## K3AuI2 in I4/mmm
HISS+SOC results
Debye temperature ΘD from the average sound velocity: 119.8 K

## NbWAl in Fmm2
GGA-PBEsol results
Debye temperature ΘD from the average sound velocity: 394.4 K

## TaWZr2C4 in Pmm2
GGA-PBEsol results
Debye temperature ΘD from the average sound velocity: 397.6 K

## V2Sn in I4/mmm
r2SCAN meta-GGA results
Debye temperature ΘD from the average sound velocity: 418.3 K